DFT results

* intermetallic Sc3Au2CuZn3 (P31m), neutral gold-site vacancy, 27-atom simulation cell: BLYP density of states within about 0.4 eV of the Fermi level 0.711 states/eV per atom
* molybdenum antimonide (Mo2Sb3) (C2/m), cadmium dopant on an antimony site (site 3 of 3), 1 out of 18: DFT-PBEsol (remark: doubtful: the average over energy may be far from the value at the Fermi level itself, and can even change the other way) density of states within about 0.4 eV of the Fermi level 0.522 states/eV per atom
* anticotunnite Mg2Si: DFT (LDA) density of states within about 0.4 eV of the Fermi level 0.213 states/eV per atom
* ZrClBr2 (Cmcm): DFT (LDA) density of states within about 0.4 eV of the Fermi level 0.740 states/eV per atom